Compound; Space group; Functional; Result
Ti3VAl2; #164; DFT (r2SCAN); "nearest neighbours (Ti–Al) 2.62 Å; nearest neighbours (Ti–V) 2.71 Å"
Hf4Co5Zn; P4/mmm; DFT (r2SCAN); "nearest neighbours (Co–Zn) 2.59 Å; nearest neighbours (Hf–Co) 2.68 Å"
Mg2Ni3Sn; #166; DFT (r2SCAN); "nearest neighbours (Ni–Sn) 2.49 Å; nearest neighbours (Mg–Mg) 2.89 Å"
LiPdCd; #156; DFT (r2SCAN); "nearest neighbours (Li–Pd) 2.56 Å; nearest neighbours (Li–Cd) 2.77 Å"
Y2Ni15Zn2; #166; DFT (r2SCAN); "nearest neighbours (Ni–Ni) 2.37 Å; nearest neighbours (Zn–Zn) 2.40 Å; nearest neighbours (Y–Ni) 2.92 Å"
Na5FeCl8; #65; r²SCAN+U+rVV10; "nearest neighbours (Fe–Cl) 2.40 Å; nearest neighbours (Na–Cl) 2.71 Å"
BaGaAl; #8; DFT (r2SCAN); "nearest neighbours (Ga–Al) 2.62 Å; nearest neighbours (Ba–Ga) 3.45 Å; nearest neighbours (Ba–Al) 3.48 Å"
Zr2MoPt; P4/mmm; DFT (r2SCAN); "nearest neighbours (Zr–Mo) 2.86 Å; nearest neighbours (Zr–Pt) 2.91 Å"
LiAgPtF6; #163; DFT (r2SCAN); "nearest neighbours (Pt–F) 1.95 Å; nearest neighbours (Li–F) 2.03 Å; nearest neighbours (Ag–F) 2.41 Å"
CoNi2Zn; P4/mmm; DFT (r2SCAN); "nearest neighbours (Co–Ni) 2.45 Å; nearest neighbours (Zn–Zn) 2.54 Å"
CmPSe4; #2; r²SCAN+rVV10; "nearest neighbours (P–Se) 2.16 Å; nearest neighbours (Cm–Se) 2.90 Å"
monoclinic Rb2KYF6; -; DFT (r2SCAN); "nearest neighbours (Y–F) 2.17 Å; nearest neighbours (K–F) 2.59 Å; nearest neighbours (Rb–F) 2.80 Å"
HfNiPt2; #123; DFT (r2SCAN); "nearest neighbours (Hf–Pt) 2.76 Å; nearest neighbours (Ni–Pt) 2.76 Å"
AgAu4Ge; #38; DFT (r2SCAN); "nearest neighbours (Au–Ge) 2.87 Å; nearest neighbours (Ag–Ag) 2.89 Å; nearest neighbours (Au–Au) 2.89 Å"
scheelite-type NaErW2O8; #82; DFT (r2SCAN); "nearest neighbours (W–O) 1.79 Å; nearest neighbours (Er–O) 2.35 Å; nearest neighbours (Na–O) 2.44 Å"
C14H13AgN2O10; P-1; r²SCAN+rVV10; "nearest neighbours (O–H) 0.97 Å; nearest neighbours (C–H) 1.08 Å; nearest neighbours (C–O) 1.22 Å; nearest neighbours (C–N) 1.34 Å; nearest neighbours (Ag–N) 2.30 Å"